Relaxed structures from a DFT study of Sn on Ga's site near the interface of amorphous Al2O3 on amorphous InGa3Zn2O8

They can include metastable forms and reference structures, such as a clean host or a free molecule. Learned potentials proposed many of the starting structures, and made any amorphous part.

A periodic cell (Al52Ga29In10O158SnZn20, charge +3), relaxed in r2SCAN:
270
Lattice="11 0 0 0 11 0 0 0 25.3497" pbc="T T T"
Ga 8.352 3.966 0.267
O 7.802 9.378 0.277
O 0.237 9.948 0.308
In 2.476 3.975 0.405
Zn 3.53 0.816 0.565
Zn 7.307 0.264 0.703
O 5.58 7.223 0.766
Ga 5.503 5.274 0.993
Ga 3.38 7.393 1.033
Ga 9.541 9.142 0.976
O 5.756 3.173 1.249
O 3.646 5.517 1.186
O 8.889 5.553 1.19
O 1.473 7.783 1.227
In 10.938 6.246 1.276
O 3.325 10.133 1.478
O 2.944 2.356 1.647
O 8.979 2.915 1.645
Zn 10.917 2.928 1.681
O 0.316 1.038 1.751
Zn 1.488 9.798 1.88
O 8.855 10.614 2.178
O 5.976 0.22 2.325
O 0.758 4.521 2.339
O 9.815 7.857 2.415
Ga 5.97 2.068 2.652
O 5.926 5.557 2.842
O 3.881 7.971 2.796
Zn 8.262 6.399 2.854
Ga 4.249 10.187 3.027
Ga 10.222 0.438 3.124
O 7.204 7.974 3.27
Ga 2.775 2.041 3.414
Zn 8.66 3.643 3.362
Ga 5.53 7.327 3.392
O 0.386 9.915 3.548
In 7.272 9.985 3.594
O 2.987 0.295 3.915
O 7.263 2.343 3.906
O 4.588 2.522 3.888
Zn 4.718 4.533 3.874
O 0.978 6.769 3.878
Ga 10.789 8.158 3.966
Ga 1.259 4.855 4.078
O 9.945 1.873 4.29
Zn 2.807 7.228 4.317
O 8.617 5.221 4.387
O 5.297 9.72 4.452
O 1.704 2.917 4.577
O 3.079 5.206 4.687
Zn 1.667 10.539 4.972
O 8.653 10.649 4.98
O 4.853 7.279 5.183
Ga 8.267 1.493 5.266
Ga 5.376 2.394 5.621
O 5.779 4.21 5.622
O 2.531 8.753 5.63
O 0.496 4.738 5.812
O 10.43 8.149 5.795
Zn 10.639 2.934 5.855
O 6.575 1.104 6.108
Ga 4.421 8.909 6.058
In 7.664 4.892 6.302
Zn 4.636 5.804 6.327
O 8.708 2.888 6.48
In 2.386 3.79 6.523
O 0.59 10.496 6.534
Zn 10.656 6.28 6.602
In 9.131 9.591 6.75
O 3.947 2.342 6.792
Ga 1.244 8.764 7.017
O 4.487 10.415 7.122
O 7.076 9.138 7.219
O 0.883 2.534 7.45
Ga 6.286 10.781 7.425
O 9.065 5.815 7.451
O 6.104 6.074 7.557
O 3.511 5.093 7.719
Zn 1.39 0.627 7.827
O 8.805 0.37 7.941
O 0.959 7.118 7.91
O 4.058 8.069 7.965
Ga 4.371 1.802 8.511
In 8.005 2.208 8.493
O 7.009 3.992 8.678
O 9.816 9.126 8.673
O 6.083 1.119 8.75
Zn 2.905 6.653 8.809
In 6.181 7.824 8.774
O 1.706 9.413 8.794
Ga 5.338 4.825 8.881
Ga 3.752 9.739 8.916
O 3.057 0.604 8.959
Ga 0.278 2.842 9.197
Zn 8.653 5.263 9.234
O 0.183 0.972 9.605
O 4.414 3.274 9.617
O 9.555 3.357 9.563
Ga 9.626 10.8 9.624
Sn 0.147 8.032 9.665
O 5.516 9.633 9.703
O 1.543 4.032 9.874
O 7.474 6.651 9.893
O 4.633 6.221 9.97
Zn 1.668 0.008 10.423
O 10.118 6.42 10.353
O 8.3 0.857 10.532
Zn 6.38 0.162 10.591
O 1.768 7.14 10.644
Ga 3.041 3.38 10.829
O 10.617 9.613 11.032
O 3.006 9.783 11.113
In 0.567 5.306 11.296
O 2.425 1.744 11.465
In 9.184 2.501 11.684
Zn 8.143 6.424 11.686
Ga 4.627 6.29 11.811
O 5.358 1.047 11.998
Ga 2.302 8.359 12.034
O 0.017 3.436 12.139
O 8.364 4.496 12.111
O 3.562 4.672 12.062
Zn 3.686 0.226 12.353
O 6.266 6.916 12.355
O 10.323 0.977 12.835
Ga 1.08 1.532 12.778
O 8.645 8.011 12.803
Ga 10.091 9.213 12.809
O 3.639 7.458 12.925
O 0.804 8.348 13.162
O 0.621 5.625 13.348
Ga 6.22 1.88 13.361
O 2.032 10.993 13.396
Ga 6.891 8.282 13.507
O 8.067 2.098 13.563
O 6.059 3.708 13.588
O 6.636 10.062 13.729
Zn 4.158 4.082 13.768
Al 7.904 4.113 13.779
Al 0.201 4.019 13.944
O 1.429 2.732 14.059
Al 0.761 7.029 14.36
O 9.79 10.008 14.456
Ga 9.493 0.908 14.599
O 9.561 3.955 14.629
O 7.596 5.63 14.753
Al 3.846 7.484 14.798
O 4.297 5.687 14.978
O 5.851 7.616 15.029
O 3.439 9.278 15.049
O 5.574 1.379 15.076
Al 2.071 10.443 15.063
O 2.202 6.779 15.264
Al 6.527 10.855 15.268
O 10.399 7.25 15.413
O 3.378 3.414 15.508
Al 5.972 5.781 15.57
Al 1.564 2.475 15.827
O 0.911 4.284 15.842
Al 8.819 6.49 15.784
O 8.11 0.377 15.897
O 10.609 1.877 15.92
Al 2.632 5.108 15.85
O 2.381 0.903 16.012
Al 10.029 8.987 15.958
O 0.779 9.631 16.021
O 8.325 8.229 16.061
Al 4.883 2.686 16.155
Al 9.851 3.52 16.404
O 5.918 4.119 16.435
O 5.809 9.816 16.474
Al 6.652 8.224 16.7
Al 4.145 9.365 16.686
O 8.181 2.85 17.003
O 9.07 5.156 16.959
O 4.173 7.649 16.99
O 6.794 6.377 17.14
Al 7.395 4.402 17.375
Al 8.07 1.182 17.478
O 4.438 1.943 17.65
O 2.69 5.292 17.601
O 1.679 2.552 17.746
Al 1.272 9.62 17.743
O 3.033 10.181 17.668
Al 2.817 1.013 17.899
Al 2.992 6.973 18.118
O 10.298 9.106 18.074
O 10.457 3.467 18.196
O 1.524 7.951 18.225
O 6.64 0.611 18.339
Al 1.31 4.319 18.328
O 6.944 8.547 18.438
O 9.472 0.785 18.482
Al 0.041 1.78 18.496
O 1.029 0.201 18.561
O 0.241 5.726 18.62
Al 9.567 5.054 18.948
Al 7.348 6.842 18.91
Al 10.867 7.445 18.91
O 7.597 4.797 19.091
O 9.107 6.875 19.06
Al 5.246 1.573 19.212
Al 9.548 10.212 19.331
Al 6.485 10.071 19.354
O 3.515 0.954 19.661
O 4.854 9.35 19.707
O 3.578 6.794 19.761
O 6.051 2.929 20.149
O 1.979 4.234 20.062
O 6.074 6.466 20.099
O 0.568 1.893 20.221
O 8.048 10.04 20.236
Al 1.08 0.144 20.451
Al 6.241 4.718 20.529
O 5.811 0.472 20.638
O 2.228 9.756 20.609
O 9.836 4.718 20.69
O 0.273 7.508 20.661
Al 4.98 7.81 20.651
Al 3.903 10.515 20.683
Al 3.03 5.489 20.79
O 10.546 10.278 20.751
Al 1.372 3.031 21.24
O 4.456 4.632 21.418
Al 6.645 1.834 21.503
Al 0.099 5.82 21.544
Al 1.819 8.188 21.552
O 6.325 8.57 21.675
O 1.863 6.274 21.868
O 3.673 8.16 21.908
Al 7.693 9.586 21.915
O 8.322 2.35 22.012
O 7.255 4.887 22.053
O 1.069 0.417 22.243
O 2.76 2.464 22.247
Al 8.922 4.184 22.154
O 0.484 4.003 22.393
O 3.992 10.948 22.505
Al 10.701 10.198 22.587
Al 4.201 3.401 22.678
O 9.176 9.079 22.742
O 9.884 6.077 22.795
O 7.179 0.101 22.878
O 5.693 2.462 22.874
Al 2.534 0.84 23.014
O 0.885 8.844 23.049
Al 8.499 1.359 23.509
Al 6.653 5.767 23.472
O 5.077 6.408 23.497
Al 4.257 7.923 23.524
Al 5.45 10.818 23.539
Al 9.317 7.5 23.581
O 10.019 0.502 23.873
O 9.281 3.827 23.966
Al 0.051 4.035 24.073
O 7.645 7.118 24.066
O 5.44 9.152 24.153
O 4.085 3.493 24.446
O 2.088 0.606 24.66
O 2.914 8.018 24.652
Al 5.768 2.632 24.796
Al 1.09 8.433 24.81
O 7.571 1.914 24.927
O 6.657 4.59 24.875
O 5.231 0.86 24.957
O 0.925 5.239 25.007
O 10.298 7.753 25.043
O 0.526 2.66 25.084
Al 6.626 8.192 25.078
Al 0.389 0.806 25.219

A periodic cell (Al52Ga29In10O158SnZn20, net moment 1 μB), relaxed in r2SCAN:
270
Lattice="11 0 0 0 11 0 0 0 25.3497" pbc="T T T"
Ga 8.362 3.924 0.231
O 7.859 9.384 0.225
O 0.278 9.918 0.275
In 2.512 3.922 0.414
Zn 7.545 0.338 0.7
Zn 3.597 0.696 0.676
O 5.623 7.204 0.755
Ga 9.582 9.106 0.92
Ga 5.539 5.242 0.96
Ga 3.425 7.355 1.002
O 3.68 5.485 1.15
O 5.778 3.205 1.2
O 8.94 5.487 1.162
In 10.973 6.206 1.238
O 1.506 7.74 1.193
O 8.973 2.851 1.62
O 2.982 2.314 1.659
Zn 10.922 2.887 1.689
O 3.296 10.104 1.701
O 0.35 1.004 1.756
Zn 1.441 9.734 1.888
O 8.979 10.577 2.118
O 6.26 0.381 2.173
O 0.771 4.49 2.323
O 9.865 7.818 2.325
Ga 6.034 2.125 2.622
O 6.01 5.513 2.798
Zn 8.307 6.422 2.779
O 3.925 7.834 2.773
O 7.263 8.013 3.113
Ga 10.272 0.405 3.155
Zn 8.691 3.711 3.287
Ga 5.622 7.297 3.298
Ga 2.827 2.056 3.442
Ga 3.867 9.874 3.423
In 7.281 10.034 3.438
O 0.378 9.863 3.585
O 7.269 2.491 3.942
O 4.644 2.582 3.865
Zn 4.779 4.615 3.932
O 0.958 6.751 3.879
Ga 10.722 8.105 3.948
O 2.904 0.379 4.082
Ga 1.262 4.843 4.069
O 9.998 1.894 4.271
O 8.716 5.271 4.333
Zn 2.805 7.167 4.336
O 5.428 9.794 4.381
O 1.748 2.975 4.569
O 3.098 5.237 4.687
O 8.649 10.727 4.886
O 2.969 8.95 5.031
O 5.153 7.239 5.136
Zn 1.639 10.406 5.074
Ga 8.298 1.568 5.212
Ga 5.472 2.481 5.571
O 5.887 4.291 5.647
O 10.049 8.044 5.633
Zn 10.703 2.932 5.846
O 0.508 4.732 5.811
Ga 4.655 8.881 5.964
O 6.646 1.185 6.124
In 7.804 5.02 6.245
Zn 4.79 5.921 6.427
O 8.753 2.915 6.497
In 2.436 3.904 6.524
Zn 10.727 6.348 6.565
In 9.051 9.593 6.626
O 0.61 10.405 6.631
O 4.02 2.454 6.734
O 4.547 10.468 6.992
O 7.038 9.152 7.152
O 0.952 2.509 7.418
Ga 6.331 10.834 7.4
O 9.188 5.807 7.546
O 1.276 7.116 7.469
Zn 1.57 0.662 7.704
O 6.311 6.038 7.657
Ga 0.871 8.848 7.664
O 3.618 5.139 7.756
O 4.229 8.044 7.77
O 8.719 0.274 8.007
Ga 4.425 1.924 8.444
O 10.129 9.115 8.427
In 7.993 2.219 8.47
O 6.09 1.171 8.717
Zn 2.831 6.763 8.705
Ga 3.874 9.781 8.657
In 6.206 7.83 8.798
O 3.133 0.739 8.89
Ga 5.395 4.851 8.924
O 2.05 9.496 8.873
O 7.07 3.991 9.028
Ga 0.351 2.72 9.192
Zn 8.735 5.025 9.246
O 9.627 3.17 9.528
O 0.237 0.857 9.634
O 4.479 3.305 9.649
O 5.497 9.699 9.624
Ga 9.573 10.921 9.685
O 1.605 3.91 9.833
Sn 9.795 7.794 9.943
O 4.857 6.316 9.977
O 7.853 7.358 9.983
Zn 1.864 10.99 10.326
O 8.203 0.984 10.53
Zn 6.306 0.23 10.574
O 9.904 5.879 10.618
O 1.996 6.905 10.597
Ga 3.081 3.298 10.828
O 9.827 9.58 11.041
In 0.783 5.29 11.254
O 2.968 9.772 11.297
O 2.433 1.704 11.497
In 9.144 2.535 11.696
Zn 7.93 6.245 11.768
Ga 4.501 6.329 11.787
Ga 2.187 8.253 11.883
O 3.526 4.65 12.037
O 5.298 1.001 12.054
O 0.012 3.432 12.112
O 8.136 4.354 12.157
O 6.148 6.858 12.414
Zn 3.637 0.151 12.489
O 10.267 0.998 12.848
Ga 1.036 1.533 12.771
O 3.519 7.445 12.945
Ga 9.878 9.158 12.883
O 8.56 7.832 12.969
O 0.638 8.31 13.009
O 0.654 5.604 13.332
Ga 6.166 1.82 13.413
O 1.945 0.03 13.482
Ga 6.793 8.214 13.54
O 8.01 2.058 13.652
O 5.96 3.627 13.718
Zn 4.082 4.092 13.77
O 6.612 10.011 13.777
Al 0.161 4.016 13.892
Al 7.812 4.028 13.857
O 1.395 2.745 14.057
Al 0.713 7.045 14.289
O 9.728 10.004 14.501
Ga 9.449 0.916 14.615
O 9.53 3.972 14.61
O 7.514 5.572 14.796
Al 3.771 7.489 14.792
O 4.219 5.687 14.998
O 5.518 1.32 15.129
O 5.791 7.592 15.079
O 3.409 9.29 15.077
Al 2.035 10.456 15.118
O 2.123 6.809 15.263
Al 6.503 10.818 15.314
O 10.365 7.255 15.369
O 3.321 3.417 15.53
Al 5.891 5.768 15.618
Al 8.795 6.471 15.731
Al 1.53 2.488 15.828
O 8.081 0.356 15.936
O 10.576 1.885 15.914
O 0.851 4.281 15.862
Al 2.558 5.128 15.853
O 2.345 0.924 16.047
Al 9.992 8.97 15.995
O 0.737 9.629 16.041
O 8.294 8.189 16.092
Al 4.834 2.679 16.164
Al 9.853 3.546 16.396
O 5.856 4.112 16.49
O 5.78 9.784 16.516
Al 6.623 8.193 16.738
Al 4.113 9.346 16.721
O 9.046 5.169 16.942
O 8.155 2.862 16.975
O 4.12 7.635 17.015
O 6.734 6.356 17.181
Al 7.372 4.415 17.374
Al 8.045 1.2 17.491
O 2.655 5.297 17.601
O 4.4 1.939 17.667
O 2.985 10.183 17.665
O 1.645 2.564 17.766
Al 1.235 9.62 17.766
Al 2.782 1.014 17.913
Al 2.95 6.968 18.146
O 10.268 9.115 18.088
O 10.42 3.469 18.201
O 1.489 7.953 18.236
O 6.618 0.61 18.341
Al 1.286 4.331 18.345
O 9.453 0.813 18.491
Al 0.02 1.797 18.519
O 6.936 8.534 18.464
O 0.997 0.209 18.572
O 0.217 5.729 18.593
Al 7.34 6.833 18.933
Al 9.558 5.059 18.951
Al 10.846 7.435 18.951
O 7.601 4.78 19.094
O 9.088 6.868 19.08
Al 5.224 1.558 19.22
Al 9.546 10.241 19.343
Al 6.469 10.059 19.38
O 3.485 0.939 19.677
O 4.822 9.352 19.665
O 3.55 6.796 19.777
O 6.051 2.914 20.135
O 1.979 4.242 20.069
O 6.052 6.444 20.094
O 0.569 1.9 20.237
O 8.052 10.072 20.23
Al 1.086 0.154 20.469
Al 6.236 4.704 20.528
O 5.802 0.465 20.634
Al 4.999 7.83 20.645
O 2.2 9.743 20.593
O 9.872 4.708 20.679
O 0.274 7.506 20.675
Al 3.878 10.475 20.683
Al 3.028 5.496 20.823
O 10.539 10.324 20.765
Al 1.392 3.03 21.246
O 4.46 4.612 21.395
Al 6.657 1.82 21.488
Al 0.128 5.837 21.534
Al 1.818 8.154 21.533
O 6.341 8.574 21.635
O 1.884 6.251 21.927
O 3.68 8.194 21.889
Al 7.695 9.573 21.898
O 8.338 2.352 21.974
O 7.271 4.888 22.036
Al 8.954 4.215 22.146
O 1.099 0.413 22.268
O 2.775 2.453 22.253
O 0.497 3.98 22.396
O 4.003 10.93 22.492
Al 10.717 10.188 22.587
Al 4.215 3.4 22.664
O 9.189 9.068 22.722
O 5.708 2.468 22.847
O 9.871 6.046 22.773
O 7.193 0.107 22.857
Al 2.57 0.829 23.045
O 0.907 8.838 23.036
Al 6.655 5.779 23.448
Al 8.528 1.369 23.466
O 5.08 6.398 23.463
Al 4.291 7.92 23.491
Al 5.463 10.811 23.535
Al 9.326 7.485 23.551
O 10.032 0.492 23.874
O 9.317 3.784 23.946
O 7.658 7.122 24.05
Al 0.083 3.988 24.071
O 5.455 9.153 24.16
O 4.104 3.505 24.423
O 2.957 8.031 24.64
O 2.151 0.575 24.701
Al 5.761 2.614 24.768
O 6.696 4.592 24.83
Al 1.13 8.407 24.782
O 5.175 0.881 24.904
O 7.586 1.932 24.869
O 0.966 5.191 24.994
O 10.34 7.721 24.992
O 0.554 2.62 25.087
Al 6.652 8.203 25.075
Al 0.441 0.775 25.231

A periodic cell (Al52Ga29In10O158SnZn20, net moment 1 μB), relaxed in r2SCAN:
270
Lattice="11 0 0 0 11 0 0 0 25.3497" pbc="T T T"
Ga 8.354 3.923 0.22
O 7.83 9.394 0.221
O 0.284 9.926 0.257
In 2.523 3.921 0.391
Zn 7.485 0.35 0.682
Zn 3.627 0.671 0.661
O 5.589 7.203 0.72
Ga 9.567 9.143 0.892
Ga 5.539 5.262 0.989
Ga 3.431 7.35 1.026
O 5.76 3.228 1.194
O 3.673 5.475 1.16
O 8.911 5.498 1.16
In 10.939 6.218 1.213
O 1.496 7.74 1.24
O 2.975 2.29 1.628
O 8.993 2.87 1.61
Zn 10.931 2.904 1.623
O 0.343 1.021 1.726
O 3.313 10.068 1.681
Zn 1.442 9.798 1.865
O 8.95 10.6 2.091
O 6.218 0.402 2.183
O 0.751 4.507 2.292
O 9.831 7.854 2.295
Ga 6.011 2.156 2.623
O 5.979 5.535 2.84
Zn 8.266 6.417 2.769
O 3.905 7.797 2.823
Ga 10.227 0.462 3.116
O 7.233 7.987 3.166
Zn 8.747 3.729 3.288
Ga 2.812 1.996 3.403
Ga 3.838 9.801 3.419
In 7.218 10.017 3.401
Ga 5.593 7.294 3.472
O 0.378 9.948 3.555
O 4.599 2.56 3.849
O 7.25 2.587 3.902
Zn 4.701 4.606 3.909
Ga 10.695 8.224 3.875
Ga 1.237 4.717 4.041
O 2.932 0.326 4.073
O 0.77 6.726 4.072
O 9.924 1.923 4.265
Zn 2.684 7.121 4.291
O 8.706 5.299 4.361
O 5.379 9.645 4.391
O 1.728 2.88 4.55
O 3.003 5.217 4.581
O 8.556 10.769 4.828
O 2.857 8.874 5.071
Zn 1.632 10.451 5.099
Ga 8.179 1.593 5.159
O 5.109 7.145 5.277
Ga 5.296 2.444 5.598
O 10.081 8.235 5.602
O 5.721 4.249 5.662
O 0.398 4.605 5.738
Zn 10.6 2.819 5.914
O 6.513 1.143 6.038
Zn 10.599 6.321 5.999
Ga 4.519 8.786 6.029
In 7.648 4.96 6.192
O 8.611 2.93 6.495
In 2.277 3.806 6.565
Zn 4.629 5.809 6.563
In 8.915 9.666 6.573
O 0.569 10.468 6.632
O 3.896 2.398 6.796
O 4.409 10.387 7.023
O 9.088 6.011 7.23
O 6.944 9.136 7.158
Ga 6.18 10.803 7.326
O 0.832 2.45 7.478
Ga 0.685 8.856 7.529
O 3.187 5.264 7.665
O 6.235 5.847 7.731
O 0.609 7.036 7.772
O 4.111 7.973 7.846
O 8.763 0.275 7.95
Zn 1.522 0.597 7.891
In 7.976 2.144 8.427
O 9.964 9.041 8.446
Ga 4.359 1.836 8.494
O 6.068 1.113 8.686
Zn 2.579 6.802 8.693
Sn 9.659 7.046 8.798
In 6.113 7.771 8.808
O 1.916 9.326 8.786
Ga 3.751 9.762 8.777
O 3.119 0.632 9.015
Ga 5.59 4.767 9.146
Ga 0.341 2.608 9.301
O 7.15 3.834 9.335
O 0.219 0.73 9.591
O 4.433 3.331 9.57
Ga 9.56 10.629 9.612
O 9.568 2.861 9.677
O 5.402 9.598 9.677
O 7.943 7.389 9.785
O 1.585 3.844 9.869
O 4.992 6.248 10.06
O 10.117 5.797 10.222
Zn 8.647 4.511 10.312
Zn 1.228 10.281 10.458
Zn 6.29 0.066 10.579
O 8.201 0.531 10.581
O 2.028 6.897 10.624
Ga 3.114 3.342 10.844
O 10.419 9.705 11.091
In 0.827 5.292 11.223
O 2.882 9.697 11.201
O 2.509 1.83 11.642
In 9.219 1.98 11.717
Zn 7.999 6.713 11.66
Ga 4.6 6.368 11.843
O 5.284 1.039 11.938
O 10.876 3.32 12.013
O 3.532 4.725 12.032
Ga 2.244 8.176 11.967
Zn 3.583 0.193 12.212
O 8.3 4.844 12.153
O 6.193 7.124 12.355
Ga 10.064 9.21 12.84
Ga 1.155 1.537 12.869
O 8.609 8.069 12.934
O 3.583 7.431 13.004
O 10.381 0.925 13.101
O 0.738 8.247 13.101
Ga 6.103 1.956 13.266
O 7.925 2.274 13.307
O 0.557 5.535 13.299
O 2.009 0 13.467
O 5.949 3.789 13.554
Ga 6.842 8.368 13.573
Al 10.969 3.936 13.685
Al 7.828 4.154 13.696
O 6.646 10.153 13.741
Zn 4.07 4.175 13.773
O 1.26 2.832 14.141
Al 0.718 6.946 14.313
O 9.509 3.896 14.638
O 9.841 9.91 14.575
O 7.566 5.618 14.774
Ga 9.711 0.751 14.864
Al 3.807 7.499 14.851
O 5.585 1.454 15.046
O 4.283 5.72 15.047
O 5.859 7.646 15.082
O 3.463 9.293 15.087
Al 2.107 10.456 15.118
O 2.151 6.751 15.252
Al 6.539 10.943 15.268
O 10.407 7.181 15.424
O 3.341 3.442 15.508
Al 5.964 5.805 15.608
Al 8.8 6.476 15.782
O 8.135 0.449 15.899
Al 1.554 2.527 15.895
Al 2.618 5.132 15.92
O 2.384 0.951 16.022
O 10.662 1.862 16.082
Al 4.869 2.721 16.149
O 8.361 8.208 16.113
Al 10.098 8.891 16.054
O 0.828 9.619 16.07
O 0.928 4.284 16.182
Al 9.886 3.555 16.442
O 5.911 4.135 16.455
O 5.849 9.857 16.464
Al 6.685 8.251 16.719
Al 4.19 9.394 16.713
O 8.19 2.864 17.028
O 9.067 5.159 16.958
O 4.164 7.678 17.006
O 6.795 6.389 17.164
Al 7.4 4.411 17.387
Al 8.079 1.209 17.519
O 4.456 1.953 17.643
O 2.772 5.33 17.653
O 3.058 10.218 17.664
O 1.708 2.533 17.822
Al 1.323 9.627 17.789
Al 2.833 1.036 17.921
O 10.312 9.094 18.079
O 10.435 3.464 18.247
Al 1.288 4.357 18.231
Al 3.026 7.002 18.173
O 6.649 0.607 18.335
O 1.55 7.963 18.259
O 9.486 0.782 18.491
Al 0.057 1.791 18.514
O 6.955 8.566 18.45
O 1.032 0.196 18.587
O 0.232 5.751 18.567
Al 7.364 6.86 18.928
Al 9.586 5.072 18.96
Al 10.885 7.439 18.956
O 7.611 4.807 19.098
O 9.111 6.887 19.082
Al 5.267 1.569 19.212
Al 9.577 10.215 19.342
Al 6.498 10.073 19.399
O 3.548 0.952 19.667
O 4.854 9.363 19.683
O 3.589 6.836 19.813
O 1.965 4.274 20.035
O 6.082 2.933 20.119
O 6.081 6.477 20.097
O 0.576 1.886 20.248
O 8.083 10.06 20.234
Al 1.089 0.152 20.479
Al 6.251 4.728 20.518
O 5.861 0.483 20.634
O 2.22 9.756 20.586
O 9.883 4.73 20.684
O 0.302 7.507 20.678
Al 5.021 7.847 20.681
Al 3.893 10.484 20.683
Al 3.035 5.498 20.796
O 10.558 10.3 20.77
Al 1.4 3.058 21.205
O 4.471 4.612 21.363
Al 6.681 1.853 21.479
Al 0.158 5.837 21.538
Al 1.843 8.159 21.539
O 6.361 8.597 21.66
O 1.918 6.259 21.929
O 3.691 8.241 21.911
Al 7.719 9.588 21.908
O 8.356 2.366 21.977
O 7.281 4.9 22.033
Al 8.963 4.233 22.143
O 2.776 2.461 22.223
O 1.109 0.398 22.279
O 0.521 4.001 22.38
O 4.024 10.963 22.481
Al 4.218 3.405 22.634
Al 10.734 10.178 22.593
O 9.205 9.072 22.734
O 5.719 2.485 22.835
O 9.894 6.051 22.779
O 7.218 0.11 22.876
Al 2.58 0.847 23.034
O 0.921 8.83 23.043
Al 6.652 5.784 23.444
O 5.08 6.408 23.418
Al 8.538 1.381 23.469
Al 9.328 7.484 23.549
Al 4.277 7.921 23.51
Al 5.479 10.816 23.522
O 10.041 0.5 23.873
O 9.329 3.798 23.942
Al 0.094 4.01 24.05
O 7.659 7.125 24.049
O 5.436 9.164 24.166
O 4.099 3.504 24.395
O 2.172 0.577 24.692
O 2.945 8.009 24.663
Al 5.761 2.642 24.755
O 6.687 4.6 24.825
Al 1.132 8.402 24.793
O 5.21 0.889 24.901
O 7.592 1.962 24.868
O 0.58 2.63 25.047
O 0.965 5.205 24.989
O 10.338 7.731 24.99
Al 6.636 8.204 25.064
Al 0.454 0.785 25.198
